At the PBEsol level, sodium nickel sulfide (Na2NiS2) (Ibam) (remark: not the ground state) shows a lowest Γ-point phonon frequency excluding acoustic modes (imaginary reported as negative) of 102.7 cm^-1.
At the MACE-MPA-0 (machine-learned potential) level, the Ca-Au-Ga compound CaAu3Ga (I4mm) shows a lowest Γ-point phonon frequency excluding acoustic modes (imaginary reported as negative) of 32.55 cm^-1.
At the SevenNet-0 (machine-learned potential) level, FKO3SiSr (P-6m2) shows a lowest Γ-point phonon frequency excluding acoustic modes (imaginary reported as negative) of -118.7 cm^-1.
At the PET-OMat-S (machine-learned potential) level, the Nb-W-Pt-Cu compound NbWPtCu (Pmm2) shows a lowest Γ-point phonon frequency excluding acoustic modes (imaginary reported as negative) of 56.59 cm^-1.